First-principles data

Within r2SCAN+rVV10, Pt₂CsSb in Pmmn, no. 59 is found to have a formation enthalpy of -0.41 eV per atom.

LaYB₂O₆ in Pmn2₁, no. 31 was studied in DFT-r2SCAN, where its density equals 4.96 g/cc, its signed distance to the hull of all other phases (positive above) equals 38 meV per atom and its E_coh equals 7.04 eV per atom.